Crystal  Symmetry  System  Theory  Remark  Result
interstitial sulfur just below the silicon-terminated (021) surface of ZrSi₂  -  cell axes with c < a < b, S density 1.6 nm⁻², best site 2.58 to 5.16 Å into the slab  rev-vdW-DF2  metastable, as a structure with a displaced host atom lies over 1 eV lower  S vibrational frequency (lowest of three modes, frozen lattice) 204 cm-1; S local vibrational mode (LVM) frequency, middle of three, host frozen 225 cm-1; highest of the three vibrational frequencies of S (host atoms fixed) 393 cm-1
amorphous-state HfOF₂  -  ligand transfer F* + HCl → Cl* + HF, which hands Cl to a top Hf atom (originally bonded to 6 F), 1.39 nm² supercell  r2SCAN+rVV10  this method missed its lab check on barriers; one site of one small amorphous model; the barrier may be largely the molecule's release from another site  E(TS) − E(adsorbed state) 0.64 eV; TS energy relative to separated reactants 0.07 eV; barrier for the reverse step, starting from the adsorbed products 0.17 eV; overall barrier including desorption (largest rise from any state to a later one) 0.84 eV
Al(CH₃)₂Cl adsorbed on aluminum-terminated RuAl(100) after deposition of 14.9 at./nm² of aluminum  -  supercell area of 1.07 nm²  rev-vdW-DF2  the layer is metastable  net adsorbate charge (Bader partitioning of the electron density) -0.25 e; work function change upon adsorption, ΔΦ 0.20 eV; maximum harmonic vibrational wavenumber of the adsorbate 3012 cm-1
glassy In₂O₃  -  O atom (bonded to 4 In at 2.13 to 2.21 Å), defect-free quenched configuration #7  r²SCAN  such values missed their lab check; a learned potential made the glass  C_Q(¹⁷O) -1.17 MHz; asymmetry ηQ of the quadrupole coupling tensor 0.52
HfCp(NMe2)3 adsorbed on Si0.5Ge0.5(100), with OH on each dimer's Si and H on its Ge, on alternate sides of the row  -  0.82 intact molecules per nm²  ωB97M-V//r2SCAN+rVV10  not checked against measurements; one random arrangement of the alloy  energy of adsorption, negative when adsorption is favorable -1.07 eV
HfSiO4  I41/amd  La on Hf's site next to P on Si's site, charge -2, C1 symmetry, atom: the defect's P, with 3 O and 1 Si as neighbours  r²SCAN  -  highest local vibrational mode (LVM) frequency with only this atom allowed to move 744 cm-1; middle principal Einstein frequency of the atom with the rest of the lattice held fixed 614 cm-1; lowest principal Einstein frequency of the atom with the rest of the lattice held fixed 580 cm-1
Ru(CH2CHCHCH2)(PhEt) adsorbed on Ru(0001) precovered with 5.0 O per nm²  -  1.59 nm² cell, PhEt: ethylbenzene  RPBE//rev-vdW-DF2  the same calculation in rev-vdW-DF2 missed its lab check on clean surfaces; a pose with a barely broken bond is lower; an adsorbed state may be short-lived  Ead (negative = bound) 0.58 eV
amorphous In-Ga oxide (In:Ga = 1:2)  -  O atom (bonded to 2 In and 2 Ga; to 2 In and 1 Ga without the defect; 3.67 Å from the defect) at interstitial H (charge -1; as a hydroxyl; nearest metals Ga at 2.5 Å, In at 2.7 Å, Ga at 2.8 Å, Ga at 3.0 Å and In at 3.1 Å)  HSE06 on r2SCAN geometries  such values missed their lab check; a learned potential made the glass; metals trap two of the electrons, and in HSE06 such forms are almost never as stable as charge +1  C_Q(¹⁷O) -3.54 MHz
ordered Hf₀.₅Zr₀.₅O₂  Pc  defect pair of a substitutional Sr impurity at the Hf site and an O vacancy, polar orthorhombic phase, Hf and Zr in alternate (001) planes, charge +1, spin 1/2, on the O site with 2 Hf and 1 Zr at a mean 2.11 Å, about C1 symmetry, nucleus: Zr with 7 O at 2.06 to 2.29 Å, 2.09 Å from the atom with the most spin  HSE06  this charge is never the stable one; the isotropic part lacks core polarization  b(⁹¹Zr) (axial hf coupling, A∥ = a + 2b) 0.52 MHz
initially bare Cu(111), then modified (added F: 4.6 per nm²)  -  recoil ejection of Cu from the surface, kick along the outward normal to the Cu atom, which has 9 Cu-Cu and 1 Cu-F bonds to the surface and lies 1.45 Å below the highest atom, 0.66 nm² cell at 0 K  r2SCAN molecular dynamics  not checked against measurements  residual outward Ek of escaped Cu (est., E_recoil = 5.876 eV) 0.36 eV; residual outward Ek of escaped Cu (est., E_recoil = 6.68 eV) 1.22 eV
gallium zinc oxide (amorphous, 2 Ga per 1 Zn)  -  O atom (bonded to 2 Ga and 2 Zn; to 1 Ga and 2 Zn without the defect; 2.75 Å from the defect) at interstitial H (charge -1; as H on metal; nearest metals Ga at 1.6 Å, Zn at 1.8 Å, Ga at 3.0 Å, Ga at 3.1 Å and Ga at 3.2 Å)  r²SCAN  such values missed their lab check; a learned potential made the glass; usually not the lowest form at this charge; includes a lasting rearrangement of the glass; the sign means little, as η is near 1  C_Q(¹⁷O) 2.33 MHz; asymmetry ηQ of the quadrupole coupling tensor 0.93
3-atom Ti cluster on the β-Si₃N₄(101̄0) surface with NH₂ and NH groups at 4.5 and 4.5 per nm², respectively  -  -  r2SCAN+rVV10  this method missed its lab check; reactions weren't searched for, so a lower one may exist  energy of a surface-bond-breaking form relative to the ground-state intact form -1.91 eV
Co(iPr-amd)2 adsorbed on Si-terminated CoSi2(111) precovered with 0.7 iPr-amd per nm²  -  1.49 nm² cell, iPr-amd: N,N'-diisopropylacetamidinate  rev-vdW-DF2  this method missed its lab check on clean surfaces; it binds differently on the clean surface  shift in adsorption energy vs. the clean surface (positive if weaker) 1.11 eV
unpassivated θ-TaN(0001), Ta-terminated  -  ordered monolayer of the amine C10H6F17N (R-NH2 → RNH2*, R = 1H,1H,2H,2H-perfluorodecyl)  r2SCAN+rVV10 on rev-vdW-DF2 geometries  not checked against measurements; the uncoated surface has a lower, rebuilt form; a small difference, which magnifies errors  differential reaction energy per molecule from 2.69 to 3.36 molecules/nm² (negative = favorable) -2.2 eV; differential reaction energy per molecule from 3.36 to 3.84 molecules/nm² (negative = favorable) -1.8 eV
ZB indium phosphide  -  defect pair of a substitutional O impurity at the P site and a substitutional O impurity at the P site, charge 0, atom: In with 2 O at 2.69 to 2.70 Å and 2 P at 2.74 Å, 2.7 Å from the defect  r²SCAN  -  net Bader charge on In in the ground state 0.59 e; defect-induced change in the Bader charge on indium -0.23 e
amorphous oxide with a metal composition of In:Ga:Zn = 2:1:3  -  O atom (neighbours Zn at 1.94 Å (which has 4 O), Zn at 2.00 Å (4 O), In at 2.11 Å (5 O), In at 2.44 Å (4 O); 3.03 Å from the defect) at an O vacancy with one H 3.0 Å away (charge 0; as H on metal; the missing O was bonded to 2 In and 2 Zn; the metals nearest to the vacant site are In at 1.8 Å, Zn at 2.1 Å, Zn at 2.1 Å, Zn at 2.5 Å and Zn at 3.4 Å)  LAK on r2SCAN geometries  not checked against measurements; a learned potential made the glass; the structure isn't a minimum in HSE06; this form is never the stable one in HSE06  contact hyperfine parameter for O-17 -42.0 MHz; oxygen-17 principal hyperfine parameter A of smallest magnitude -31.5 MHz; principal value of A(¹⁷O) with the second-largest magnitude -31.7 MHz; oxygen-17 principal hyperfine parameter A of largest magnitude -62.8 MHz
4H-silicon carbide  -  defect pair of a substitutional P impurity at the C site and a substitutional Sc impurity at the Si site, 4H polytype, charge 0, on the C site with 4 Si at 1.89 Å and the Si site with 4 C at 1.88 to 1.89 Å, atom: Sc with 4 C at 2.08 to 2.38 Å, 1 P at 2.43 Å and 3 Si at 2.68 Å, part of the defect  r2SCAN ΔSCF  such values missed their lab check, which had only other elements  Sc 2p core-level binding energy shift relative to substitutional Sc on the Si site in charge state -1 0.00 eV; initial-state Sc 2p binding-energy shift with respect to the Sc_Si defect with charge -1 0.03 eV; core-hole screening contribution to the Sc 2p binding-energy shift with respect to substitutional Sc_Si with charge -1 -0.03 eV
PbTiO₃ crystallized in a perovskite lattice  -  (110) epitaxial film at a biaxial misfit strain of +2%, P1 phase, pseudocubic axes chosen so that a ≤ b  r2SCAN+rVV10  not checked against measurements; the cell is polar, so this may be a frozen ferroelectric's response  ionic polarisation (point-charge model, formal valences) 58.8 μC/cm2
CuAu-ordered Ga₀.₅Al₀.₅As  P4̄m2  substitutional Nb impurity at the Ga site, atomically ordered alloy, each species in equilibrium with its pure elemental phase  rev-vdW-DF2 with HSE06 band edges  not checked against measurements  defect formation energy E^f for a mid-gap Fermi level 2.18 eV; preferred defect charge q with the electron chemical potential at mid-gap 0.00 e
the reaction SiH2I2* → SiHI2* + H* on Ru/Si-terminated CsCl-type RuSi(110) precovered with 5.1 I per nm²  -  0.97 nm² cell  harmonic transition-state theory on RPBE//rev-vdW-DF2  -  log10(sr) at 300 °C, with sr the reactive sticking coefficient without blocking by the layer -20.8
IGZO (InGaZnO₄)  P2/m  defect pair of a Zn antisite on the Ga site and a Ga vacancy, ordered cations, spin moment of 1 μB in the -1 charge state and 0 μB in the -2 charge state  DD-r2SCAN  one charge is never the lowest (negative U); the spin is unsure; the pair isn't bound at some charges  double acceptor level (1−/2−) above Ev 2.89 eV; double acceptor level (1−/2−) below Ec 1.19 eV
silicon-I  -  defect pair of an Au substitutional and interstitial Cr, charge -1, spin 2, about Cs symmetry, nucleus: Si with 4 Si at 2.31 to 2.36 Å, 4.8 Å from the atom with the most spin, mean of 2 alike  HSE06  sensitive to the k-mesh  net unpaired spin inside the atomic Voronoi polyhedron 0.008 electrons; s-projected spin magnetization within the atom's PAW sphere 0.003 electrons; l = 1 component of the spin population in the atom's PAW sphere -0.003 electrons; d contribution to the site's PAW-sphere spin magnetisation 0.002 electrons
Si on C's site near the interface of nitrided SiO2 on the polar faces of 4H-SiC  -  3.1 Å into the 4H-SiC from interface 2, the C face, (000-1), of 4H-SiC against nitrided SiO2, at a site bonded to 4 Si  HSE06  one site in one model; includes a wider rearrangement of the stack; not converged with the cell's size; this method missed its lab check  Fermi level above the 4H-SiC VBM at which charge states +4 and +1 have equal formation energy 0.27 eV; +4/+1 transition level below the CBM of 4H-SiC 2.86 eV; (+4/+1) charge transition level above the VBM of amorphous SiO₂ 2.57 eV; Ec − E(+4/+1), amorphous SiO₂ 4.90 eV
neutral complex [Zn(C₇H₃NO₄)(H₂O)₄] in water  -  octahedral, singlet, ligand bound by 1 carboxyl O and 1 ring N; ligand, in any protonation state: dipicolinate  ωB97M-V/SMD//B3LYP-D4 with no outer waters  -  Wiberg index of the zinc–carboxyl oxygen bond 0.13; Zn–N(ring) Wiberg bond index 0.13; smallest Wiberg bond order among the Zn–OH2 bonds 0.09; WBI_max(Zn–OH₂) 0.11